First-principles data

Compound, Case, Method, Remark, Increase in s-electron count within the atomic sphere relative to the same atom without the defect
melt-quenched amorphous InGaZnO₄ (quench rate 3 K/ps), "In atom (with a share of the trapped electrons; neighbours O at 2.13, 2.16, 2.20 and 2.32 Å; nearest metal Ga at 3.11 Å; 1.41 Å from the defect) at an O vacancy (charge 0; the missing O was bonded to 3 In and 1 Zn; nearest metals In at 1.4 Å, In at 2.0 Å, In at 2.7 Å, Zn at 2.7 Å and Ga at 3.1 Å)", r2SCAN, a learned potential made the glass; it may ionize in a larger cell, 0.17